Calculated properties

Compound	Space group	Case	Theory	Energy measured from that of the Amm2 ordering with an unlike-pair fraction of 25% [meV atom⁻¹]
tungsten molybdenum chromium carbide W₂Mo₂CrC₅	Pm	Amm2 chemical order, 0% hetero-pairs	PET-OMat-S (machine-learned potential)	2.504